Simulation summary

Q: What does HLE17 give for Hf2S3Se [Cm]?
A: The hole effective mass mh* harmonically averaged over directions is 0.906 m0.

Task: estimate the DFT (LDA) result for Li3SbS3 [R-3] (-1% biaxial strain in the (0001) plane).
Answer: hole effective mass mh* harmonically averaged over directions 0.848 m0

Experimentally, unstrained ZnTe (F-43m) has a hole mass of 0.6 m_e (300 K).
Task: estimate the N12 result for hexagonal ZnTe [P63mc] (-2.4% biaxial strain in (10-10), no Poisson relaxation).
Answer: hole effective mass mh* harmonically averaged over directions 0.268 m0, strain energy Es 13.01 meV per atom and mean in-plane stress (negative in compression) -3.063 GPa

Q: What does DFT-r2SCAN give for trigonal gold scandium selenide AuScSe2 [P3m1]?
A: The hole effective mass mh* harmonically averaged over directions is 0.330 m0.

Q: What does DFT-r2SCAN give for monoclinic beryllium arsenide BeAs2 [C2/c] (under an applied pressure of 16 GPa)?
A: The hole effective mass mh* harmonically averaged over directions is 0.185 m0.

Task: estimate the DFT-r2SCAN result for trigonal calcium magnesium iron oxide Ca3MgFe2O9 [P-3m1].
Answer: hole effective mass mh* harmonically averaged over directions 1.239 m0 and largest atomic spin magnetic moment 2.434 Bohr magnetons

Q: What does PBEsol+D3(BJ) give for monoclinic Rb2Ga2As2O [C2/m]?
A: The hole effective mass mh* harmonically averaged over directions is 0.369 m0.

Q: What does AM05 give for trigonal scandium silver selenide ScAgSe2 [P-3m1] (+1.5% (10-10) biaxial strain)?
A: The hole effective mass mh* harmonically averaged over directions is 0.257 m0, the strain energy Es is 3.225 meV per atom and the mean in-plane stress (negative in compression) is 1.609 GPa.